Simulation summary

1. aqueous species Fe(C₆H₅N₃)(OH)(H₂O)₄²⁺, octahedral, sextet, ligand bound by 1 ring N, protonated at ring N; ligand, in any protonation state: benzotriazole: B3LYP-D4/C-PCM with no outer waters highest harmonic wavenumber 3814 cm-1
2. [Ni(C₂H₄N₄)(OH)(H₂O)₄]+ in water, octahedral, triplet, ligand bound by 1 ring N, protonated at ring N; ligand, in any protonation state: 3-amino-1,2,4-triazole: B3LYP-D4/C-PCM with no outer waters highest harmonic wavenumber 3831 cm-1
3. aqueous-phase [Pt(OH)₃(H₂O)]−, singlet with a square-planar ligand arrangement: B3LYP-D4/C-PCM with no outer waters highest harmonic wavenumber 3787 cm-1
4. [B(C₆H₅O₂)(OH)₂] in water, trigonal planar, singlet, ligand bound by 1 phenolic O, protonated at phenolic O; ligand, in any protonation state: catecholate: B3LYP-D4/C-PCM with no outer waters highest harmonic wavenumber 3808 cm-1